Compound & Symmetry & Functional & Remark & Energy relative to the composition-weighted average of CsSnBr$_3$ and RbSnBr$_3$ in their Pm$\bar{3}$m forms [meV/atom] \\
\hline
trigonal CsRb$_2$Sn$_3$Br$_9$ & No. 164 & LDA & doubtful: it includes the strain energy of another functional's geometry & -0.891 \\